Simulation summary

| Formula | Symmetry | Case | Theory | Remark | Result |
|---|---|---|---|---|---|
| zinc-blende InSb | F-43m | Sb on In's site | r2SCAN+rVV10 with HSE06 band edges | further charges may be stable | unpaired electron number in the q = +2 state 0.00; unpaired electron number in the q = +1 state 1 |
| (110)-oriented orthorhombic SrNiGe₂ surface | Cmcm | Sr-terminated, with Ge beneath | r²SCAN | - | change in distance of the outermost Sr atoms from the slab midplane on relaxation -0.10 Å |
| schafarzikite-type zinc antimonite | - | zinc vacancy defect (VZn) | r2SCAN with HSE06 band edges | - | (-1/-2) CTL above the VBM 1.17 eV; (-1/-2) CTL below the CBM 2.45 eV |
| monoclinic Ba₃NF₃ | P2₁/m | europium on the barium site (EuBa), site 2e at 0.08 0.25 0.37 | r2SCAN with HSE06 band edges | - | unpaired electron number in the q = +2 state 5; unpaired electron number in the q = +1 state 6; unpaired electron number in the q = 0 state 7 |
| Na2Ca3B5O8(SO4)2(OH)2Cl | C2/c | Na vacancy | r2SCAN with HSE06 band edges | further charges may be stable | zero-phonon line energy E_ZPL for capture of an electron by the defect with charge 0 5.55 eV; lattice reorganization energy λ (e⁻ capture, initial q = 0) 1.58 eV; mean phonon energy ħω for electron capture at q = 0 123 meV; classical electron capture barrier for charge state 0 2.50 eV; peak photon energy emitted if electron capture by the 0 charge state is radiative 3.97 eV; photoluminescence linewidth at 300 K for recombination of a conduction-band electron with the defect in charge state 0 1.05 eV |
| monoclinic Rb₄ThMo₄O₁₆ | C2/c | rubidium-on-thorium antisite (RbTh), in the growth that favours it most | r2SCAN with HSE06 band edges | - | midgap formation energy 3.34 eV |
| Ba3MgNb2O9 | P-3m1 | N on O's site, site 3e at 0.5 0 0 | HSE | - | (+3/+2) CTL above the VBM 0.27 eV; (+3/+2) CTL below the CBM 4.00 eV; (0/-1) CTL above the VBM 1.72 eV; (0/-1) CTL below the CBM 2.55 eV |
| (101)-oriented tetragonal Ga₂GeS surface | I-42d | terminated by a half-occupied layer of Ga, with S, Ga and Ge beneath | r²SCAN | - | surface energy per unit area 0.83 J/m² |
| double perovskite calcium magnesium tungstate | - | lithium on the calcium site (LiCa) | HSE | further charges may be stable | (+1/-1) CTL above the VBM 1.06 eV; (+1/-1) CTL below the CBM 3.79 eV |
| (11-1)-oriented monoclinic Mg₃PtO₂(BO₃)₂ surface | C2/m | O-terminated, with 2 O beneath | r²SCAN | - | E_SS − E_V (filled surface states) 0.64 eV; onset of empty surface states below the bulk CB edge 1.15 eV; mean in-plane tensile surface stress 0.4 N/m |
| orthorhombic LaAgAl | Pnma | interchange of one Ag atom and one Al atom, charge: 0 | r²SCAN | - | ΔE for site exchange of a nearby atom pair -0.13 eV |
| cubic LaRu₄Sb₁₂ | Im-3 | dilute solid solution of manganese | r²SCAN | it replaces Ru; with a chemical potential of -0.98 eV for the replaced atom | enthalpy of dissolution of the solute from its elemental form -0.79 eV |
| tetragonal AgMgAsO₄ | I-4 | silver vacancy defect (VAg), in equilibrium with the phases into which the crystal would decompose | r2SCAN with HSE06 band edges | further charges may be stable | energy of formation for net charge 0 with the electron chemical potential at the VBM 0.78 eV; energy of formation for net charge -1 with the electron chemical potential at the VBM 2.52 eV |
| X2-Y2SiO5 | C2/c | Al on Si's site | r2SCAN with HSE06 band edges | - | zero-phonon line energy E_ZPL for capture of an electron by the defect with charge 0 5.07 eV; lattice reorganization energy λ (e⁻ capture, initial q = 0) 1.24 eV; mean phonon energy ħω for electron capture at q = 0 60 meV; lower bound on the Huang–Rhys factor S for electron capture in charge state 0 20.8; classical electron capture barrier for charge state 0 2.97 eV; peak photon energy emitted if electron capture by the 0 charge state is radiative 3.83 eV |
| InP (indium monophosphide) | - | phosphorus vacancy defect next to sulfur on the phosphorus site (VP–SP) | HSE | at or just beyond a band edge in HSE06 | (+4/+2) CTL above the VBM -0.07 eV; (+4/+2) CTL below the CBM 1.42 eV |
| Ba2GaGeN | P21/m | neutral Ge vacancy, Ge-rich | r2SCAN+rVV10 | - | formation energy before relaxation 2.13 eV |
| CsCeF5 | P21/c | (010) surface, ending in 2 Cs over 4 F, from the bulk band edges | HSE | - | ionization potential (IP) 8.03 eV |
| alpha-strontium monoaluminate | - | fluorine on the oxygen site (FO), site 2a at 0.1 0.51 0.73, in the growth that favours it most | r2SCAN with HSE06 band edges | - | energy of formation for net charge +1 with the electron chemical potential at the VBM -2.93 eV; energy of formation for net charge -1 with the electron chemical potential at the VBM 7.66 eV |
| rock-salt HfN | Fm-3m | dilute Fe solute | r²SCAN | it replaces Hf; with a chemical potential of -1.16 eV for the replaced atom | enthalpy of dissolution of the solute from its elemental form 1.72 eV |
| AgCuCdGeSe4 | I-4 | (103) surface, ending in Se over Ge, from the bulk band edges | HSE | - | electron affinity χ 4.89 eV |
| monoclinic BaSn₂O₂(OH)₂ | P2₁/m | oxygen vacancy defect (VO), site 4f at 0.15 0.5 0.72, in equilibrium with the phases into which the crystal would decompose | r2SCAN+rVV10 with HSE06 band edges | further charges may be stable | midgap formation energy 1.43 eV |
| La3CuGeS7 | P63 | N on S's site, site 6c at 0.11 0.59 0.73 | r2SCAN with HSE06 band edges | further charges may be stable | photoluminescence linewidth at 300 K for recombination of a conduction-band electron with the defect in charge state 0 0.33 eV |
| monoclinic Lu₂O₂(O₂) | C2/m | carbon on the oxygen site (CO), site 4i at 0.4 0 0.55 | r2SCAN with HSE06 band edges | - | (+2/-1) CTL above the VBM 1.45 eV; (+2/-1) CTL below the CBM 4.47 eV; (-1/-2) CTL above the VBM 3.18 eV; (-1/-2) CTL below the CBM 2.75 eV |
| (001)-oriented triclinic K₃NS₂O₆·H₂O surface | P-1 | H-terminated, with KO beneath | r²SCAN | - | E_SS − E_V (filled surface states) 0.19 eV; mean in-plane tensile surface stress -0.1 N/m |
| Mg2TaN3 | C2/m | - | r2SCAN with HSE06 band edges | - | p-type Fermi-level pinning energy relative to the valence band maximum 1.08 eV; n-type doping limit below the CBM 0.02 eV |
| alpha-quartz germanium(IV) oxide | P3₁21 | hydrogen interstitial next to fluorine on the oxygen site (Hᵢ–F_{O}) | PBE0 | - | E_bind (energy released on pairing) for F_{O} (q = +1) + Hᵢ (q = +1) → (F_{O}–Hᵢ) (q = +2) -0.39 eV; E_bind (energy released on pairing) for F_{O} (q = -1) + Hᵢ (q = +1) → (F_{O}–Hᵢ) (q = 0) 1.21 eV |
| monoclinic Bi₂(SeO₃)₂(SeO₄) | C2/c | carbon on the oxygen site (CO), site 8f at 0.02 0.23 0.93 | HSE | - | (+2/0) CTL above the VBM 2.65 eV; (+2/0) CTL below the CBM 2.34 eV |
| (001)-oriented tetragonal Hf₂Pt₃ surface | I4/mmm | terminated by a half-occupied layer of Pt, with Hf beneath | r²SCAN | - | mean in-plane tensile surface stress 1.7 N/m |
| (110)-oriented orthorhombic Ho₂Ni₂Pb surface | Cmmm | Ho-terminated, with Ni beneath | r²SCAN | - | change in distance of the outermost Ho atoms from the slab midplane on relaxation -0.21 Å |
| InS | C2/m | - | r2SCAN+rVV10 | - | exfoliation energy (E_exf) 25.9 meV Å⁻²; energy of exfoliation 149 meV atom⁻¹; exfoliation energy without layer relaxation 35.2 meV Å⁻²; monolayer ionization energy 6.00 eV |
| monoclinic Ba₂CaAl₂P₄ | C2/m | barium vacancy defect (VBa) | r2SCAN+rVV10 with HSE06 band edges | further charges may be stable | (0/-2) CTL above the VBM 0.23 eV; (0/-2) CTL below the CBM 0.78 eV |
| (001)-oriented monoclinic Ag₂MgF₈ surface | P2₁/c | terminated by F (out of AgF), with F, Ag (out of AgF), F, F, Mg, F, F, AgF, F, F, AgF and F beneath | r²SCAN | - | surface energy per unit area 0.53 J/m² |